- AlScIn2N4 (Cmmm, #65): MACE-MPA-0 (machine-learned potential) lowest optical phonon at the zone centre (negative if imaginary) -61.46 cm⁻¹
- Mg4Pt3AuGa2 (C2, #5), under biaxial strain of +3% in the (001) plane: r²SCAN volume 18.3 Å³/atom
- BaSn2Te3 (P-3m1, #164): r²SCAN volume 36.3 Å³/atom
- CSi3 (P-6m2, #187), under biaxial strain of +2.25% in the (0001) plane: r²SCAN lowest optical phonon at the zone centre (negative if imaginary) 92.48 cm⁻¹
- Ca2NiPtIn4 (Amm2, #38): LDA (remark: doubtful: it includes the strain energy of another functional's geometry) formation energy -0.57 eV/atom
- CsNaMg2P2 (P4mm, #99): r²SCAN formation energy -0.74 eV/atom
- C11b Ti2Pd, under biaxial strain of -1.5% in the (110) plane: PET-MAD-S 1.6 (machine-learned potential) (remark: without LO-TO splitting) highest zone-center phonon 323 cm-1
- TaTi3Si4 (Pm, #6): SevenNet-l3i5 (machine-learned potential) formation energy -0.72 eV/atom